First-principles data

Calculations on In(i) migration in BN (F-43m, no. 216) (path: the lowest for long-range travel, charge +1) with PBEsol (remark: not checked against measurements) yield a lowest principal value of the saddle's elastic dipole less the ground state's orientation average (positive if it expands the crystal) of -21.5 eV, a middle principal value of the saddle's elastic dipole less the ground state's orientation average (positive if it expands the crystal) of 5.8 eV and a highest principal value of the saddle's elastic dipole less the ground state's orientation average (positive if it expands the crystal) of 19.8 eV.
With PBEsol, we obtain for vacancy-mediated La diffusion on the Sc sublattice in bixbyite Sc2O3 (path: the lowest for long-range travel, charge -3) (remark: a rival form or path lies close; not checked against measurements) a lowest principal value of the saddle's elastic dipole less the ground state's orientation average (positive if it expands the crystal) of -8.2 eV, a middle principal value of the saddle's elastic dipole less the ground state's orientation average (positive if it expands the crystal) of -7.2 eV and a highest principal value of the saddle's elastic dipole less the ground state's orientation average (positive if it expands the crystal) of 2.8 eV.
Calculations on In(i) migration in zircon (ZrSiO4) (path: the lowest for long-range travel along one line, charge +1) with HSE06 (remark: not checked against measurements) yield a lowest principal value of the saddle's elastic dipole less the ground state's orientation average (positive if it expands the crystal) of -0.8 eV, a middle principal value of the saddle's elastic dipole less the ground state's orientation average (positive if it expands the crystal) of -0.1 eV and a highest principal value of the saddle's elastic dipole less the ground state's orientation average (positive if it expands the crystal) of 2.6 eV.
Calculations on Br(i) migration in theta-Al2O3 (C2/m, no. 12) (path: the lowest for long-range travel along one line, charge +1) with HSE06 (remark: not checked against measurements) yield a lowest principal value of the saddle's elastic dipole less the ground state's orientation average (positive if it expands the crystal) of -11.6 eV, a middle principal value of the saddle's elastic dipole less the ground state's orientation average (positive if it expands the crystal) of 4.9 eV and a highest principal value of the saddle's elastic dipole less the ground state's orientation average (positive if it expands the crystal) of 10.9 eV.
Calculations on vacancy-mediated Be diffusion on the Zn sublattice in zinc-blende ZnS (F-43m, no. 216) (path: the lowest for long-range travel, charge -2) with PBEsol (remark: not checked against measurements) yield a lowest principal value of the saddle's elastic dipole less the ground state's orientation average (positive if it expands the crystal) of -0.9 eV, a middle principal value of the saddle's elastic dipole less the ground state's orientation average (positive if it expands the crystal) of 1.5 eV and a highest principal value of the saddle's elastic dipole less the ground state's orientation average (positive if it expands the crystal) of 4.9 eV.
Calculations on Zn(i) migration in anatase TiO2 (path: the lowest for long-range travel, charge +2) with HSE06 (remark: not checked against measurements) yield a lowest principal value of the saddle's elastic dipole less the ground state's orientation average (positive if it expands the crystal) of -6.7 eV, a middle principal value of the saddle's elastic dipole less the ground state's orientation average (positive if it expands the crystal) of 4.2 eV and a highest principal value of the saddle's elastic dipole less the ground state's orientation average (positive if it expands the crystal) of 7.0 eV.
Calculations on vacancy-mediated Fe diffusion on the Y sublattice in cubic Y2O3 (path: the lowest for long-range travel, charge -3) with HSE06 (remark: a rival form or path lies close; the supercell may bias an open shell's anisotropy; not checked against measurements) yield a lowest principal value of the saddle's elastic dipole less the ground state's orientation average (positive if it expands the crystal) of -12.2 eV, a middle principal value of the saddle's elastic dipole less the ground state's orientation average (positive if it expands the crystal) of -4.0 eV and a highest principal value of the saddle's elastic dipole less the ground state's orientation average (positive if it expands the crystal) of 7.0 eV.
With HSE06, we obtain for Sn migration by the interstitial mechanism in zinc-blende InP (F-43m) (path: the lowest for long-range travel, charge 0) (remark: a rival form or path lies close; the same calculation in r2SCAN missed its lab check) a lowest principal value of the saddle's elastic dipole less the ground state's orientation average (positive if it expands the crystal) of -2.0 eV, a middle principal value of the saddle's elastic dipole less the ground state's orientation average (positive if it expands the crystal) of -1.0 eV and a highest principal value of the saddle's elastic dipole less the ground state's orientation average (positive if it expands the crystal) of 2.8 eV.
Calculations on vacancy-mediated Ge diffusion on the Al sublattice in zinc-blende AlAs (path: the lowest for long-range travel, charge -2) with HSE06 (remark: not checked against measurements) yield a lowest principal value of the saddle's elastic dipole less the ground state's orientation average (positive if it expands the crystal) of -3.5 eV, a middle principal value of the saddle's elastic dipole less the ground state's orientation average (positive if it expands the crystal) of -1.9 eV and a highest principal value of the saddle's elastic dipole less the ground state's orientation average (positive if it expands the crystal) of 5.0 eV.
With r2SCAN, we obtain for Co(i) migration in rutile SnO2 (path: the lowest for long-range travel along one line, charge +3) (remark: a change of spin could lower the barrier; the supercell may bias an open shell's anisotropy; not checked against measurements) a lowest principal value of the saddle's elastic dipole less the ground state's orientation average (positive if it expands the crystal) of 4.6 eV, a middle principal value of the saddle's elastic dipole less the ground state's orientation average (positive if it expands the crystal) of 5.2 eV and a highest principal value of the saddle's elastic dipole less the ground state's orientation average (positive if it expands the crystal) of 5.2 eV.